{"compound": "MgO", "space_group": "Fm-3m", "system": "interstitial O, charge 0", "method": "r²SCAN", "remark": "such values missed their lab check, which had only other elements", "Mg 2p binding-energy shift from the defect-free crystal in the initial-state approximation (average of 3 atoms 1.9 Å from the defect center) [eV]": -0.13, "Mg 2p binding-energy shift from the defect-free crystal in the initial-state approximation (average of 3 atoms 2.7 Å from the defect center) [eV]": -0.13, "Mg 2p binding energy shift relative to defect-free bulk in the initial-state approximation (single atom 2.9 Å from the defect centre) [eV]": -0.03}